Computed values

With r²SCAN+rVV10, we obtain for the band of the bend of OH bonded to Si (3 modes per cell) at the reacting site after the step O-H* + HfCl4 → O-HfCl3* + HCl on amorphous SiO2 with 4.1 OH/nm² (1.5 nm² cell) (remark: not checked against measurements; one small patch, and a learned potential made the glass; the product may have lower forms) an infrared intensity I⊥ (per cell, field perpendicular to the surface plane) of 34 km/mol. Calculations on the band of the antisymmetric deformation of CH3 bonded to Si (6 modes per cell) at the reacting site after the step SiMe3(NMe2) → SiMe3* + NMe2* on HfO2(-111) (monoclinic, clean surface) (1.3 nm² cell) with PBEsol (remark: not checked against measurements; the product may have lower forms) yield an infrared intensity I⊥ (per cell, field perpendicular to the surface plane) of 7.6 km/mol. With PBEsol, we obtain for the band of the antisymmetric Si-H stretch of SiH2 bonded to two Si (one mode per cell) at the reacting site before the step SiH2* → Si* + H2(g) (bridging the two atoms of one dimer (Si and Si)) on otherwise bare Si(001)-2×1 (2.4 nm² cell) (remark: not checked against measurements; rough, from few k-points) an absolute IR intensity A per cell (E ∥ surface, both directions summed) of 79 km/mol. With PBEsol, we obtain for the band of the symmetric N-H stretch of weakly hydrogen-bonded NH2 bonded to Al (6 modes per cell) at the reacting site before the step N-H* + MoO2Cl2 → N-MoO2Cl* + HCl on NH2/H-terminated AlN(10-10) (one NH2 on each surface Al, one H on each surface N) (0.9 nm² cell) (remark: not checked against measurements; rough, from few k-points) an absolute IR intensity A per cell (E ∥ surface, both directions summed) of 1200 km/mol. With rev-vdW-DF2, we obtain for the band of the Mo-O stretch of O bonded to three Mg and Mo (mixed with the skeletal bend at Mg bonded to six O; one mode per cell) at the reacting site after the step O-H* + MoO2Cl2 → O-MoO2Cl* + HCl on hydroxylated MgO(111), with 13.1 bridging OH per nm² (0.9 nm² cell) (remark: not checked against measurements; the product may have lower forms) an infrared intensity I⊥ (per cell, field perpendicular to the surface plane) of 93 km/mol. With r²SCAN+rVV10, we obtain for the band of the rock of SiH3 bonded to Si (mixed with the motion of the slab's own bonds; 4 modes per cell) at the reacting site after the step Si2H6(g) → SiH3* + SiH3* (at the two atoms of one dimer (bare Si and bare Si)) on otherwise H-covered Si0.5Ge0.5(001)-2×1 (2.5 nm² cell) (remark: not checked against measurements; this method's intensities are noisy on Si and Ge, and weak ones by twofold or more; the product may have lower forms) an infrared intensity I⊥ (per cell, field perpendicular to the surface plane) of 1.1 km/mol. Calculations on the band of the scissor of NH2 bonded to Ga (6 modes per cell) on GaN(10-10), with one NH2 on each top Ga and one H on each top N (1.0 nm² cell) with PBEsol (remark: not checked against measurements; rough, from few k-points) yield an absolute IR intensity A per cell (E ∥ surface, both directions summed) of 6.6 km/mol. With rev-vdW-DF2, we obtain for the band of the antisymmetric Si-N stretch of NH bonded to two Si (mixed with the rock of NH2 bonded to Si; one mode per cell) at the reacting site after the step N-H* + Hf(NEtMe)4 → N-Hf(NEtMe)3* + HNEtMe on β-Si3N4(0001) with NH2 and NH coverages of 6.0 and 6.0 nm⁻² (1.5 nm² cell) (remark: not checked against measurements; the product may have lower forms) an infrared intensity I⊥ (per cell, field perpendicular to the surface plane) of 7.7 km/mol. With rev-vdW-DF2, we obtain for the band of the antisymmetric C-H stretch of CH3 bonded to Si (6 modes per cell) at the reacting site after the step O-H* + SiMe3(NMe2) → O-SiMe3* + HNMe2 on hydroxyl-bearing (111) face of In2O3 (bixbyite structure) with 3.4 OH per nm² in bridging sites (1.8 nm² cell) (remark: not checked against measurements; the product may have lower forms) an infrared intensity I⊥ (per cell, field perpendicular to the surface plane) of 31 km/mol. Calculations on the band of the Ge-H stretch of GeH bonded to three Ge (one mode per cell) at the reacting site after the step O-H* + Hf(NMe2)4 → O-Hf(NMe2)3* + HNMe2 on Ge(100)-(2×1) surface made up of H–Ge–Ge–OH dimers with all OH groups on one side of the row (1.3 nm² cell) with PBEsol (remark: not checked against measurements; the product may have lower forms) yield an infrared intensity I⊥ (per cell, field perpendicular to the surface plane) of 11 km/mol. With r²SCAN+rVV10, we obtain for the band of the bend of CH bonded to three C (mixed with the motion of the slab's own bonds; 10 modes per cell) at the reacting site before the step C-H* + MoO2Cl2 → C-MoO2Cl* + HCl on diamond(111), with one H on each top C atom (0.9 nm² cell) (remark: not checked against measurements) an infrared intensity I⊥ (per cell, field perpendicular to the surface plane) of 0.0 km/mol.